| compound | space group | case | functional | remark | formation energy per atom [eV/atom] | expt. |
|---|---|---|---|---|---|---|
| tetragonal ScMnSi | P4/nmm, #129 | - | mBEEF | doubtful: it includes the strain energy of another functional's geometry | -0.55 | - |
| orthorhombic W4MnCr7Ge2Si2 | Fmm2, #42 | - | HSE06 hybrid DFT | doubtful: it includes the strain energy of another functional's geometry | 0.33 | - |
| monoclinic Na2ScSbSe4 | P2/m, #10 | - | DFT (PBEsol) | - | -1.11 | - |
| orthorhombic MnCuFeGe3 | Imma, #74 | - | DFT-LDA | doubtful: it includes the strain energy of another functional's geometry | -0.04 | - |
| Zn5In2TeSe7 | Cm | - | HSE06 hybrid DFT | - | -0.75 | - |
| Au2Rh2Ge2Se7S | Cm | - | MACE-MPA-0 (machine-learned potential) | - | -0.27 | - |
| monoclinic NaMg2AlSe3S | Cm, #8 | - | HSE06 hybrid DFT | - | -1.32 | - |
| orthorhombic BaCa3Se4 | Imma, #74 | - | DFT (PBEsol) | - | -1.99 | - |
| monoclinic Ba3Sr3BiSb2Cl3 | Cm, #8 | - | rMS-RPBEl | doubtful: it includes the strain energy of another functional's geometry | -1.54 | - |
| orthorhombic SnGe3Te4 | Amm2, #38 | - | rVV10 | doubtful: it relaxed to a cell whose proportions differ from the given one's by over 8% | -0.08 | - |
| orthorhombic ZnInPO | Pmc21, #26 | - | r2SCAN meta-GGA | - | -0.87 | - |
| orthorhombic MgCu2SiS2Se2 | Fmm2, #42 | - | DFT (PBEsol) | - | -0.63 | - |
| Ti2PSe2 | R-3m | sheet, 1 layer | r2SCAN+D3(BJ) | - | -1.24 | - |
| trigonal NbMo3Cu2Al6 | P3m1, #156 | - | OFR2 | doubtful: it includes the strain energy of another functional's geometry | -0.27 | - |
| orthorhombic NbRhPt3 | Cmcm, #63 | - | PET-OMat-S (machine-learned potential) | - | -0.54 | - |
| monoclinic copper metagermanate (CuGeO3) | C2/m, #12 | - | DFT-LDA | not the ground state; doubtful: it includes the strain energy of another functional's geometry | -1.40 | - |
| tetragonal argentic fluoride (AgF2) | I4/mcm, #140 | - | r2SCAN-L | doubtful: it includes the strain energy of another functional's geometry | -1.28 | AgF2 (Pbca): formation enthalpy -354 kJ/mol (298.15 K) |
| ZnSbI | Cmcm | sheet, 1 layer | r2SCAN+D3(BJ) | - | -0.44 | - |
| monoclinic Sc4Ni4GaSi3 | P2/m, #10 | - | r2SCAN meta-GGA | - | -0.74 | - |
| tetragonal MnFeCu2Te4 | P-42m, #111 | - | N12 | not the ground state; doubtful: it includes the strain energy of another functional's geometry | -0.03 | - |
| tetragonal VSn | I4/mmm, #139 | - | BEEF-vdW | doubtful: it includes the strain energy of another functional's geometry | 0.02 | - |
| monoclinic TiSnPtS6 | Cm, #8 | 2D sheet, layer number N = 1 | rVV10 | - | -0.68 | - |
| tetragonal YPd5Al2 | I4/mmm, #139 | - | DFT (PBEsol) | - | -0.95 | - |
| rhombohedral Mg6Ga5N | R-3c, #167 | - | HSE06 hybrid DFT | - | -0.22 | - |
| tetragonal Pt4AgCu5 | P4/mmm, #123 | - | HSE06 hybrid DFT | doubtful: it includes the strain energy of another functional's geometry | -0.14 | - |
| tetragonal LaRhNP | P4/nmm, #129 | - | DFT (PBEsol) | - | -1.31 | - |
| orthorhombic W2SeTe3 | Pmc21, #26 | 2D sheet, layer number N = 1 | r2SCAN+SOC | doubtful: it includes the strain energy of another functional's geometry | -0.15 | - |
| monoclinic IrSnS4 | P2/m, #10 | 2D sheet, layer number N = 1 | r2SCAN+D3(BJ) | - | -0.41 | - |
| GaBP2 | P3m1 | - | MS0 | doubtful: it includes the strain energy of another functional's geometry | -0.22 | - |
| Ba2CaMgCd2P2As2 | Cm | - | DFT (PBEsol) | - | -0.86 | - |
| tetragonal YCu4Zn2 | I4/mmm, #139 | - | PET-OMAD-S (machine-learned potential) | - | -0.23 | - |
| Mn2Se3 | R-3 | - | MACE-MPA-0 (machine-learned potential) | - | -0.50 | - |